Simulation summary

dissociative electron capture by gaseous PI3 to give PI2 + I⁻ / r2SCAN-D4//ωB97X-D3(BJ) (remark: not checked against measurements) / thermodynamic threshold (T = 0 K): -1.20 eV
the gas-phase dissociative electron attachment e⁻ + SiCl3(NCO) → SiCl2(NCO)⁻ + Cl / CCSD(T)//ωB97X-D3(BJ) (remark: not checked against measurements) / thermodynamic threshold (T = 0 K): 1.84 eV
gas-phase electron-impact dissociative ionization SiHI2 + e⁻ → H⁺ + SiI2 + 2e⁻ / CCSD(T)//ωB97X-D3(BJ) (remark: not checked against measurements) / thermodynamic threshold (T = 0 K): 15.70 eV
gas-phase dissociative electron attachment e⁻ + PHMe → PMe⁻ + H / ωB97M-V//ωB97X-D3(BJ) (remark: not checked against measurements) / thermodynamic threshold (T = 0 K): 2.60 eV
the gas-phase dissociative ionization e⁻ + FeOF → FeO + F⁺ + 2 e⁻ / ωB97M-V//ωB97X-D3(BJ) (remark: not checked against measurements; a ground state's spin is unsure) / thermodynamic threshold (T = 0 K): 22.35 eV
the gas-phase dissociative ionization e⁻ + RuF2(CO)2 → RuF2(CO)⁺ + CO + 2 e⁻ / ωB97M-V//ωB97X-D3(BJ) (remark: not checked against measurements; a ground state's spin is unsure) / thermodynamic threshold (T = 0 K): 10.39 eV
the gas-phase dissociative electron attachment e⁻ + Cu(NH2)2 → Cu(NH2) + NH2⁻ / B2GP-PLYP-D3(BJ)//ωB97X-D3(BJ) (remark: not checked against measurements; the double hybrid and the other functionals disagree) / thermodynamic threshold (T = 0 K): 1.26 eV
the gas-phase dissociative ionization e⁻ + Au(PF3) → Au + PF3⁺ + 2 e⁻ / B2GP-PLYP-D3(BJ)//ωB97X-D3(BJ) (remark: not checked against measurements) / thermodynamic threshold (T = 0 K): 12.05 eV
gas-phase dissociative electron attachment e⁻ + SiH2(NHtBu) → SiH(NHtBu)⁻ + H / ωB97M-V//ωB97X-D3(BJ) (remark: not checked against measurements) / thermodynamic threshold (T = 0 K): 2.11 eV
gas-phase negative ion formation via e⁻ + SbF2Cl → SbFCl⁻ + F / ωB97M-V//ωB97X-D3(BJ) (remark: not checked against measurements; a ground state's spin is unsure) / thermodynamic threshold (T = 0 K): 3.10 eV
gas-phase dissociative ionization e⁻ + AsCl2(SMe) → AsCl(SMe) + Cl⁺ + 2 e⁻ / PBE0-D3(BJ)//ωB97X-D3(BJ) (remark: not checked against measurements) / thermodynamic threshold (T = 0 K): 16.16 eV
gas-phase dissociative ionization e⁻ + AlH(NMe2)2 → AlH(NMe2)⁺ + NMe2 + 2 e⁻ / PBE0-D3(BJ)//ωB97X-D3(BJ) (remark: not checked against measurements) / thermodynamic threshold (T = 0 K): 10.45 eV